{"compound": "Ag6(TeO6)(O2)", "space_group": "R-3", "method": "r2SCAN", "heat of formation [eV/atom]": -0.38}